Simulation summary

MnNi (R-3m) / PBEsol (remark: doubtful) / DOS within ~0.2 eV of EF: 1.664 states/eV per atom / ⟨vF⟩: 2.760 10⁵ m/s
GaSb, under uniaxial strain of +1.5% in the [110] direction / PBE / volume per atom: 30.2 A^3/atom
beta-Co / SevenNet-0 (machine-learned potential) / bulk modulus K: 122 GPa; vs expt.: bulk modulus 187 GPa (fcc)
Ti2NbN3 (Immm), +1.5% biaxial strain in the (001) plane / r2SCAN / volume per atom: 10.1 A^3/atom